First-principles data

## AgHg2InSe4 in Cm
PET-OMat-S (machine-learned potential) results
Debye temperature from elastic wave velocities: 154.3 K

## CaLa2AuAl3Ge2 in Amm2
PBEsol results
Debye temperature from elastic wave velocities: 301.7 K